r2SCAN gives NiRuSe4 (space group P2_1/c, No. 14) a Ru quadrupolar coupling constant CQ (absolute value) of 47.8 MHz and a maximum ruthenium nuclear quadrupole resonance (NQR) frequency of 14.1 MHz. r2SCAN predicts that α-cristobalite germanium oxide has a stiffness matrix element C11 of 48.5 GPa, a stiffness matrix element C12 of 2.7 GPa, a stiffness matrix element C13 of 9.7 GPa, a stiffness matrix element C33 of 43.2 GPa, a stiffness matrix element C44 of 46.7 GPa and a stiffness matrix element C66 of 12.9 GPa. r2SCAN gives BiGaSbO6 (space group P-31c, No. 163) a Vzz at the O nucleus of -11.2 ×10²¹ V/m², an EFG asymmetry parameter η at the O site of 0.61, an O quadrupolar coupling constant CQ (absolute value) of 6.96 MHz and a maximum oxygen nuclear quadrupole resonance (NQR) frequency of 1.97 MHz. r²SCAN+rVV10 predicts that Ba4LaS5 (space group I4/m, No. 87) has an Im ε_inter at ħω = 0.5 eV of 1.8, an Im ε_inter at ħω = 0.75 eV of 0.61, an Im ε_inter at ħω = 1 eV of 0.26, an Im ε_inter at ħω = 1.25 eV of 0.36, an Im ε_inter at ħω = 1.5 eV of 0.88 and an Im ε_inter at ħω = 2 eV of 0.12. r2SCAN gives Ag2SeCl (space group P2_1/c, No. 14) a r2SCAN gap without SOC of 0.79 eV. HSE06 predicts that lambda-praseodymium orthoborate (remark: 4f levels left out) has a theoretical bandgap energy of 6.34 eV. r2SCAN gives Li2PaPd5 (space group I4/mmm) an Im ε_inter at ħω = 0.5 eV of 23, an Im ε_inter at ħω = 0.75 eV of 17, an Im ε_inter at ħω = 1 eV of 22, an Im ε_inter at ħω = 1.25 eV of 27, an Im ε_inter at ħω = 1.5 eV of 25 and an Im ε_inter at ħω = 2 eV of 21. r2SCAN predicts that Hf3NbCo8 (space group R3m, No. 160) has a modulus of rigidity of 87.2 GPa, an elastic modulus of 227 GPa, a lateral contraction ratio ν of 0.30, a crystal density of 11.3 g/cm^3, a hydrostatic bulk modulus of 190 GPa and a universal anisotropy factor AU of 0.24.